Computed values

EuIr4B4 (P42/n); r2SCAN; density of states at the Fermi level with spin-orbit coupling: 0.65 per eV per atom
CaBeOsO5 (C2/c); r2SCAN; density of states at the Fermi level with spin-orbit coupling: 0.22 per eV per atom; cohesive energy per atom with spin-orbit coupling (SOC): 5.62 eV/atom